Calculated properties

With transition-state theory on rev-vdW-DF2//r2SCAN+rVV10, we obtain for the reaction Ta-O-H* + LaCp3 → Ta-O-La(C5H5)2* + CpH (next cycle's ligand exchange; following O-H* + TaCl5 → O-TaCl4* + HCl and then O-TaCl4* + H2O → O-TaCl3(OH)* + HCl and then O-TaCl3(OH)* + H2O → O-TaCl2(OH)2* + HCl and then O-TaCl2(OH)2* + H2O → O-TaCl(OH)3* + HCl and then O-TaCl(OH)3* + H2O → O-Ta(OH)4* + HCl; the grafted Ta is bonded to one O and one OH of the surface) on (101)-oriented alpha-cristobalite SiO2 with a silanol number of 4.9 OH/nm2 (all single silanols) (1.63 nm² cell) (remark: r2SCAN+rVV10 missed its lab check on barriers; the products lie above the transition state) a log10 surface reaction rate constant (s⁻¹, from the adsorbed state, 100 °C) of 10.3, a log10 surface reaction rate constant (s⁻¹, from the adsorbed state, 200 °C) of 10.7, a log10 surface reaction rate constant (s⁻¹, from the adsorbed state, 300 °C) of 10.9 and a log10 surface reaction rate constant (s⁻¹, from the adsorbed state, 400 °C) of 11.1.